Simulation summary

According to DFT-HSE06, PdPt4Ni3 (I4/mmm) (+1.5% isotropic strain within the (110) plane) has a net spin moment of 0.62 μ_B/atom. At the DFT-HSE06 level, Fe4N3 (I4/mmm) (spins alternating (110) planes) (remark: doubtful: the run may have ended in a false, metastable or unconverged electronic or spin state) shows a net spin moment of 0.25 μ_B/atom. According to DFT-r2SCAN, Ruddlesden–Popper Sr3Ru2O7 (I4/mmm) (-2.4% isotropic strain within the (001) plane) has a net spin moment of 0.33 μ_B/atom. According to HSE06+D3(BJ), CuAgIrBr6 (R3) has a net spin moment of 0.11 μ_B/atom.